DFT results

Q: What does r2SCAN ΔSCF on r2SCAN+rVV10 geometries give for a surface Rh atom (bonded to H and 9 Rh, and to C and B of the adsorbate; 0.1 Å above the adsorbate-free surface's top heavy atom; one of 3 alike) beside intact adsorbed BMe3 on clean Rh(111) surface (coverage 1.01 per nm²) (remark: its lab check passed, but had no case like this)?
A: The BE(Rh 3d5/2) relative to the Fermi edge with single-line experimental calibration is 307.03 eV, the Rh 3d5/2 BE shift from the substrate signal is -0.19 eV, the Rh 3d5/2 BE shift from the substrate line (initial-state part only) is -0.30 eV and the Rh 3d5/2 final-state shift vs. the substrate line is 0.11 eV.